DFT results

When N incorporated on the O sublattice (N_O) in anatase (titania) (energetically preferred configuration in each charge state) is calculated with HSE06 hybrid DFT (remark: an unsure charge correction; not checked against measurements), the variation in defect formation energy with Fermi level at the top of the valence band, charge state -1, isotropic volume change of +1.5% is -35 meV, the formation enthalpy change of the defect in charge state -1 with +2% equibiaxial strain in the (001) plane, Fermi energy at the valence-band edge is -156 meV and the ΔE_form (+1% strain, uniaxial stress ∥ [100], q = -1, E_F at VBM, most stable orientation) is -51 meV.